First-principles data

When the 121Sb Mössbauer spectrum of Sc$_3$Hf$_2$Sb$_3$ (P6$_3$/mcm) is calculated with r2SCAN, the δ$_{IS}$ (Sb, rel. to InSb) is 2.00 mm/s, the Sb Mössbauer quadrupole coupling constant e²qQ is -2.27 mm/s, the EFG V$_{zz}$ (Sb) is 5.18 ×10²¹ V/m² and the EFG asymmetry (Sb) is 0.10. When Ni$_3$AgSi$_6$ (R$\bar{3}$m) is calculated with r2SCAN, the Ni–Si nearest-neighbor distance is 2.27 Å and the Ni–Ag nearest-neighbor distance is 2.58 Å. When HfTiZnIn (P4mm) is calculated with r2SCAN, the Hf 5d electron count per atom (filled states) is 3.4, the hafnium 5d band centre (filled states only, Fermi level at zero) is -1.79 eV, the Ti 3d electron count per atom (filled states) is 3.0, the titanium 3d band centre (filled states only, Fermi level at zero) is -1.48 eV, the Zn 3d electron count per atom (filled states) is 9.9 and the zinc 3d band centre (filled states only, Fermi level at zero) is -7.24 eV. When Na$_4$NpO$_4$(OH)$_3$·2H$_2$O (P$\bar{1}$) is calculated with r2SCAN, the 44 component of the elastic stiffness tensor in Voigt notation is 13.3 GPa, the 55 component of the elastic stiffness tensor in Voigt notation is 21.5 GPa, the 66 component of the elastic stiffness tensor in Voigt notation is 8.9 GPa, the 14 component of the elastic stiffness tensor in Voigt notation is -2.3 GPa, the 15 component of the elastic stiffness tensor in Voigt notation is 2.9 GPa and the 16 component of the elastic stiffness tensor in Voigt notation is -0.2 GPa. We ran r2SCAN on Ti6CuP2 (P-62m) and found that its small-sphere absorption in water over the 400–700 nm range is 14 μm²/μm³ and its small-sphere absorption in water over the 700–1350 nm range is 4.3 μm²/μm³. When Cs$_2$Li$_2$GeCl$_6$ (C2/m) is calculated with r²SCAN+rVV10, the Li–Cl nearest-neighbor distance is 2.23 Å, the Ge–Cl nearest-neighbor distance is 2.65 Å and the Cs–Cl nearest-neighbor distance is 3.48 Å. We ran r2SCAN on VMoCo$_6$ (P$\bar{6}$m2) and found that its V 3d electron count per atom (filled states) is 3.9, its vanadium 3d band centre (filled states only, Fermi level at zero) is -2.55 eV, its Mo 4d electron count per atom (filled states) is 5.4, its molybdenum 4d band centre (filled states only, Fermi level at zero) is -3.63 eV, its Co 3d electron count per atom (filled states) is 7.9 and its cobalt 3d band centre (filled states only, Fermi level at zero) is -2.25 eV. When cryolite-type sodium hexafluoroferrate is calculated with r²SCAN+U, the bulk modulus K is 53 GPa.